DFT results

According to AM05, tetragonal HfGeO4 (space group P-4m2) has a formation energy of -2.4 eV per atom. According to SevenNet-l3i5 (machine-learned potential), orthorhombic InAgS2 (space group Aem2) has a formation energy of -0.4 eV per atom. At the MS2 level, cubic Ga4Cr (space group Im-3m) shows a formation energy of -0.1 eV per atom. According to DFT (PBE), trigonal Mg3P2 (space group P-3m1) has a formation energy of -0.7 eV per atom. In the lab, Mg3P2 (Ia-3) shows a formation enthalpy of -464.42 kJ/mol, or -0.96269 eV/atom (298 K). According to r2SCAN meta-GGA, trigonal ordered PdTeSe0.5S0.5 (space group P3m1) (P3m1 order with 38% unlike pairs) (remark: doubtful: it includes the strain energy of another functional's geometry) has a formation energy of -0.3 eV per atom. According to DFT (PBE), orthorhombic NiMoB (space group Pnma) has a formation energy of -0.4 eV per atom. According to DFT (PBEsol), cubic Li7Mo (space group Fm-3m) has a formation energy of 0.4 eV per atom. According to DFT (PBE), orthorhombic Sn4NiPr3Mg2 (space group Cmcm) has a formation energy of -0.5 eV per atom. At the DFT (PBEsol) level, rhombohedral IrRu5 (space group R32) shows a formation energy of 0.0 eV per atom. According to DFT (PBE), Mn3Ag2Ge3 (space group Pn-3m) has a formation energy of 0.3 eV per atom. At the RPBE level, spinel In2CdO4 shows a formation energy of -1.3 eV per atom. According to MACE-MPA-0 (machine-learned potential), monoclinic Zn2SnMgO4 (space group Pm) has a formation energy of -1.7 eV per atom. According to DFT (PBEsol), tetragonal Ni3Co3Fe2 (space group P4mm) has a formation energy of 0.0 eV per atom. According to SevenNet-l3i5 (machine-learned potential), trigonal V2TaN3 (space group P-3m1) has a formation energy of -1.0 eV per atom. At the DFT (PBE) level, rhombohedral ordered Hf0.5Ti0.5 (space group R-3m) shows a formation energy of 0.1 eV per atom. According to revPBE, hexagonal ordered Si0.5Ge0.5 (space group P63/mmc) has a formation energy of 0.4 eV per atom. At the PET-MAD-S 1.6 (machine-learned potential) level, GeAs2S4 (space group Pnma) shows a formation energy of -0.2 eV per atom. According to PET-MAD-S 1.6 (machine-learned potential), NaLaS2 (space group I41/amd) has a formation energy of -2.2 eV per atom. According to revPBE, tetragonal ordered Sc0.25Ga0.5Al0.25N (space group P-42m) has a formation energy of -0.9 eV per atom. According to SevenNet-l3i5 (machine-learned potential), CdGa2SnO6 (space group P-6m2) has a formation energy of -1.2 eV per atom. According to revTPSS, Hf2CN (space group C2/m) (C2/m order) (remark: doubtful: it includes the strain energy of another functional's geometry) has a formation energy of -1.6 eV per atom. At the DFT (PBEsol) level, monoclinic ordered Hf0.25Ti0.75O2 (space group C2/m) shows a formation energy of -3.2 eV per atom. According to DFT (PBE), tetragonal Ni2YGe2 (space group I4/mmm) has a formation energy of -0.7 eV per atom. At the PET-OMat-S (machine-learned potential) level, orthorhombic PtTiSi2 (space group Pmma) (remark: doubtful: it relaxed to a cell whose proportions differ from the given one's by over 8%) shows a formation energy of -0.6 eV per atom.